DFT results

compound; symmetry; case; method; remark; result
WMo3S8; Cm; +1% uniaxial strain along [001]; GFN1-xTB (tight binding); doubtful: it relaxed to a cell whose proportions differ from the given one's by over 8%; "energy relative to the unstrained structure 0.807 meV atom⁻¹; axial stress under uniaxial loading (tensile positive) 1.470 GPa"
MgCd2MnS4; Pm; +5.4% shear strain between [100] and [001]; MACE-MPA-0 (machine-learned potential); -; "energy relative to the unstrained structure 2.989 meV atom⁻¹; σ_shear 0.735 GPa"
stannite Cu2CdGeSe4; I-42m; -2.4% biaxial strain in the (001) plane; PET-OMAD-S (machine-learned potential); -; "energy relative to the unstrained structure 5.523 meV atom⁻¹; half-trace of the in-plane stress tensor (compression negative) -1.694 GPa"
WSSe; -; atomically thin sheet, -1% biaxial strain in its plane; GFN1-xTB (tight binding); -; "energy relative to the unstrained structure 2.526 meV atom⁻¹; mean normal membrane stress (tension positive) -1.360 N/m"
wurtzite GaN; -; +2.4% uniaxial strain along [1-100]; GFN1-xTB (tight binding); -; "energy relative to the unstrained structure 3.344 meV atom⁻¹; axial stress under uniaxial loading (tensile positive) 3.450 GPa"
ordered Ta0.75Nb0.25C; R-3m; +3% biaxial strain in the (0001) plane, other dimensions held; PET-MAD-S 1.6 (machine-learned potential); -; "energy relative to the unstrained structure 33.63 meV atom⁻¹; half-trace of the in-plane stress tensor (compression negative) 15.52 GPa"
MnCo; P4/mmm; -1% biaxial strain in the (110) plane; PBE; doubtful: it includes the strain energy of another functional's geometry; energy relative to the unstrained structure 11.39 meV atom⁻¹
cubic Na3SbS4; -; +6.75% shear strain between [001] and [110]; MACE-MPA-0+D3(BJ) (machine-learned potential); -; "energy relative to the unstrained structure 1.837 meV atom⁻¹; σ_shear 0.405 GPa"